- bilayer of BiTeBr (Br-Bi-Te from the bottom) on BiTeBr (Te-Bi-Br from the bottom) in AbC AbC stacking, sites lettered from the bottom, anions in capitals: DFT-LDA (remark: not checked against measurements) distance from the top atomic plane of the lower layer to the bottom atomic plane of the upper layer 2.756 Å, ω_shear (rigid layers) 13.5 cm⁻¹, interlayer breathing mode frequency in the rigid-layer approximation 23.6 cm⁻¹